Computed values

r2SCAN+rVV10 run on hydroxylated ZnO(10-10) (wurtzite) with 3.0 terminal OH, 3.0 bridging OH and 3.0 H2O per square nanometre, reaction O-H* + BCl3 → O-BCl2* + HCl (first ligand exchange), 1.34 nm² simulation cell (remark: other bonds change too; the saddle covers only part of the step) finished: d(H–Cl) at the TS (bond formed) = 2.56 Å, d(B–O) at the TS (bond formed) = 1.36 Å, TS bond length of the O–H bond that is cleaved = 0.97 Å, TS bond length of the B–Cl bond that is cleaved = 2.33 Å, νi(TS), lower bound = 157 cm^-1
r2SCAN+rVV10 run on amorphous InGaZnO4 surface with 6.9 OH groups per nm², band of the O-C stretch of CH2 bonded to C and O (mixed with the C-C stretch of CH3 bonded to C; 2 modes per cell) at the reacting site after the step O-H* + Si(OEt)4 → O-Si(OEt)3* + EtOH, slab model with a cell area of 1.2 nm² (remark: not checked against measurements; one small patch, and a learned potential made the glass; the product may have lower forms) finished: surface-normal component of the infrared intensity per cell = 83 km/mol
r2SCAN+rVV10 run on (001) face of germanium (2×1 structure, rest of the surface covered with Cl), band of the umbrella of SiH3 bonded to Ge (one mode per cell) at the reacting site after the step SiH4(g) → SiH3* + H* (at the two atoms of one dimer (bare Ge and bare Ge)), slab model with a cell area of 2.6 nm² (remark: not checked against measurements; the product may have lower forms) finished: surface-normal component of the infrared intensity per cell = 82 km/mol
ωB97M-V//ωB97X-D3(BJ) run on gas-phase dissociation TiCl3(Me-amd)⁻ → TiCl3⁻ + Me-amd, Me-amd: N,N'-dimethylacetamidinato (remark: not checked against measurements) finished: energy of dissociation at 0 K = 3.53 eV
r2SCAN+rVV10 run on a single Fe adatom on bare NiAl(110) (remark: this method missed its lab check on metal adatoms) finished: energy of adsorption from the free atom (negative for stable adsorption) = -3.549 eV
harmonic transition-state theory on r2SCAN+rVV10//rev-vdW-DF2 run on reaction Ir(hfac)(CO)2* → Ir(hfac)(CO)* + CO* on Ir(111) precovered with 5.6 NH per nm², 1.61 nm² cell, hfac: hexafluoroacetylacetonate (remark: the same calculation in rev-vdW-DF2 missed its lab check on clean surfaces' barriers; the layer rearranges into a lower form than its reference; the layer has a lower arrangement that the search missed; the barrier may be too high, as the path starts above the reactants' lowest state; counts from the reactant's rearranged layer; the top may be too high, as its layer is in a higher form than the reactant's; the search may have missed a lower arrangement of the layer; may be too fast, as any rise to the separated fragments isn't counted) finished: log10 of the forward rate constant in s⁻¹ at 200 °C = 4.3, log10 of the forward rate constant in s⁻¹ at 300 °C = 5.9, log10 of the forward rate constant in s⁻¹ at 400 °C = 7.0
r²SCAN run on amorphous InGaO_x (In/Ga = 1/2), O atom (bonded to 1 In and 2 Ga; 2.90 Å from the defect) at interstitial H (charge -1; as H on metal; nearest metals Ga at 1.5 Å, Ga at 2.8 Å, Ga at 3.0 Å, Ga at 3.3 Å and In at 3.4 Å) (remark: such values missed their lab check; a learned potential made the glass; usually not the lowest form at this charge) finished: ¹⁷O C_Q = 4.95 MHz, η (EFG) = 0.54
DD-r2SCAN run on cubic In2O3, substitutional C impurity at the O site, net spin moment: 1 μB for charge +3, 0 μB for charge +2 (remark: it has rearranged away from the named sites; a lower state was found; one charge is never the lowest (negative U); the host also self-traps holes; such values missed their lab check) finished: vertical photoluminescence energy for hole capture at charge +2 = 1.02 eV
LAK on r2SCAN geometries run on amorphous InZnO_x (In/Zn = 1/1), In atom (bonded to 5 O at 2.03 to 2.54 Å), pristine, quenched model 5 (remark: such values missed their lab check, which had only other elements; a learned potential made the glass) finished: ¹¹⁵In nuclear quadrupole coupling constant (C_Q) = 357 MHz
r²SCAN run on MoP (P-6m2), cleavage on the (11-20) plane, WC-type structure, cut between atomic planes 1.62 Å apart, with Mo and P outermost on both sides (remark: r2SCAN probably overstates the clean faces' magnetism) finished: unrelaxed separation energy at an opening displacement of 0.15 Å = 0.167 J m-2, unrelaxed separation energy at an opening displacement of 0.3 Å = 0.578 J m-2, unrelaxed separation energy at an opening displacement of 0.45 Å = 1.123 J m-2, unrelaxed separation energy at an opening displacement of 0.6 Å = 1.724 J m-2, unrelaxed separation energy at an opening displacement of 0.8 Å = 2.529 J m-2, unrelaxed separation energy at an opening displacement of 1.05 Å = 3.443 J m-2
HSE06 on r2SCAN geometries run on SiGe (space group F-43m) doped with Se to 1.5×10²¹ cm⁻³ (6.25% substitution of Ge), long-range-ordered alloy, regularly spaced neutral dopants, constrained to the pristine r2SCAN cell, no SO coupling (remark: not checked against measurements; its carriers are neither clearly free nor bound) finished: energy shift of the top of the valence band on doping, with the cores of the host atoms lined up = -0.188 eV, spectral weight PKm(k) of the valence band edge state = 94 %, Se character at the top of the valence band = 3.1 %
r2SCAN on r2SCAN+rVV10 geometries run on hydroxylated anatase TiO2(001), with 4.7 terminal OH per nm², intact adsorbed MeCHO, coverage 0.78 per nm² (remark: the real surface's full reconstruction is left out; at best metastable, as a reacted form is lower) finished: vacuum-level shift upon adsorption (vs. the adsorbate-free surface) = -0.75 eV
TASK run on ordinary As-As bond with 2 additional fluorine atoms close to the interface between an Al2O3 overlayer and As-terminated In0.5Ga0.5As(001), In0.5Ga0.5As side of interface 2 with Al2O3 (lower In0.5Ga0.5As(001) face, As-terminated), distance 1.2 Å (remark: one site in one model; the passivant doesn't stay bonded at the defect; includes a wider rearrangement of the stack; the same calculation in HSE06 missed its lab check) finished: Et − Ev (-1/-2), In0.5Ga0.5As = 0.19 eV
ωB97M-V/C-PCM//B3LYP-D4 run on aqueous reaction Si(NH2)2F-NHSiH3 + HF2⁻ (Si–N scission, SiN_x cluster model), 6 additional explicit H₂O, etchant at 1 mol L⁻¹, associative reaction path (remark: this method missed its lab check) finished: Gibbs energy of the third reaction intermediate (adduct) minus the summed Gibbs energies of the individual reactants at 25 °C = -33.9 kJ/mol, free energy of TS4 (2 hydrogen transfers) relative to the isolated reactants at 25 °C = 11.6 kJ/mol, ΔG(INT4) vs. separated reactants (adduct, 25 °C) = -4.1 kJ/mol, G(TS5, Si–N cleavage) − G(separated reactants) at 25 °C = 10.9 kJ/mol
RPBE//r2SCAN+rVV10 run on PbF2 (β polymorph), (111) surface, reaction Pb* + F* + HNMe2(g) → Pb(NMe2)* + HF(g) at a top Pb atom (originally bonded to 7 F), in-plane supercell area: 1.35 nm2 (remark: not checked against measurements; may include a rearrangement of the surface) finished: ΔE_uptake of the ligand = 2.34 eV
r2SCAN-D4//ωB97X-D3(BJ) run on gas-phase conversion of WCl6 to WBrCl5 via protonolysis by HBr with release of HCl (remark: the same calculation in ωB97M-V missed its lab check on transition metals' reaction enthalpies) finished: enthalpy change from reactants to products at 298 K = 1.9 kJ/mol
r²SCAN run on α-Al2O3 (R-3c), C on Al's site next to Mg on Al's site, charge -1, C1 symmetry, local vibrational mode: the 2nd highest of 2 (remark: its lab check passed, but had no case like this) finished: harmonic wavenumber = 1032 cm^-1, harmonic vibrational wavenumber after ¹²C → ¹³C isotopic substitution of the defect's C = 1005 cm^-1
PBEsol run on single adatom of Zr at a step of type A (square microfacet) on Re(0001) (remark: the same calculation in r2SCAN+rVV10 missed its lab check on barriers) finished: hopping activation energy on the upper side of the step, on the terrace = 0.131 eV, energy barrier for hops parallel to the step, at its lower edge = 0.175 eV, downhill hopping barrier across the step, from the upper edge = 0.794 eV, ESB for a descending hop (descent transition state relative to terrace transition state) = 0.831 eV, Ea for step descent by exchange (initial state at the upper step edge) = 0.864 eV, Schwoebel barrier for exchange at the step edge (descent saddle less terrace saddle) = 0.901 eV
PBEsol ΔSCF on r2SCAN+rVV10 geometries run on OH-terminated m-HfO2(-111) (terminal OH: 2.3 nm⁻², bridging OH: 2.3 nm⁻²), C atom (in C3H9Si; bonded to 3 H and Si; one of 3 alike) of reacted SiMe3F (split into C3H9Si (on O) and F (on Hf)), surface coverage 0.76 nm⁻² (remark: its lab check passed, but had no case like this; other products may be lower) finished: EB(C 1s) (adsorbate-free surface E_vac = 0, calibrated to one experimental line) = 289.81 eV
RPBE on rescaled r2SCAN geometries run on HfC (#225), cleavage along the (110) plane, stepped fracture surface, lateral cell size 4.64 Å by 6.56 Å (remark: not checked against measurements) finished: relaxed cleavage energy (sum over both faces, most stable structure found in r2SCAN) = 4.87 J m-2
harmonic transition-state theory on optB88-vdW//rev-vdW-DF2 run on reaction AlH(Cp)* → AlH* + (Cp)* on Al/Ru-terminated RuAl(110) (remark: the same calculation in rev-vdW-DF2 missed its lab check on barriers; an adsorbate's ring lies on the surface, and has nearly left its metal) finished: log10 of the forward rate constant in s⁻¹ at 200 °C = 9.2, log10 of the forward rate constant in s⁻¹ at 300 °C = 10.1, log10 of the forward rate constant in s⁻¹ at 400 °C = 10.7
HSE06 run on 2H-MoS2 (#194), substitutional N impurity at the S site, 2H polytype, at the measured lattice, charge -1, C3v symmetry, local vibrational mode: the 3rd highest of 3, mostly of atoms other than the defect's N, in a phonon gap (remark: its lab check passed, but had no case like this) finished: harmonic wavenumber = 264 cm^-1
r2SCAN+rVV10 run on (101)-oriented alpha-cristobalite SiO2 with 4.9 Q3 Si-OH surface sites per nm², band of the Si-O stretch of OH bonded to Si (mixed with the bend of OH bonded to Si; motion of the slab's own bonds; 6 modes per cell) at the reacting site before the step O-H* + HfCp(NMe2)3 → O-Hf(C5H5)(NMe2)2* + HNMe2, slab model with a cell area of 1.6 nm² (remark: such values missed their lab check in r2SCAN+rVV10) finished: lowest harmonic frequency in the band = 890 cm^-1, harmonic vibrational frequency of the band's highest mode = 956 cm^-1, band position in the harmonic approximation with the electric vector perpendicular to the surface = 921 cm^-1, harmonic IR band position for light polarized parallel to the surface = 913 cm^-1
harmonic transition-state theory on r2SCAN+rVV10//rev-vdW-DF2 run on reaction Ru(Me-amd)2(CO)2* → Ru(Me-amd)2(CO)* + CO* on Ru(10-15) precovered with 5.9 Al per nm², 1.69 nm² cell, Me-amd: N,N'-dimethylacetamidinate (remark: the same calculation in rev-vdW-DF2 missed its lab check on clean surfaces' barriers; only an estimate, as no saddle converged; may be too fast, as any rise to the separated fragments isn't counted; further bonds break past the saddle) finished: log10 of the forward rate constant in s⁻¹ at 200 °C = 9.1, log10 of the forward rate constant in s⁻¹ at 300 °C = 9.9, log10 of the forward rate constant in s⁻¹ at 400 °C = 10.5, log10 of the reactive sticking probability at 300 °C = 0.0